DFT results

With DFT-r2SCAN, we obtain for BSbO4(100) surface (I-4, tetragonal) (12.0 Å thin film) an ionisation energy of 6.7 eV.

Calculations on a freestanding sheet of tetradymite-type Sb2SeTe2 (N = 2 layers) with HSEsol yield an ionisation energy of 5.0 eV.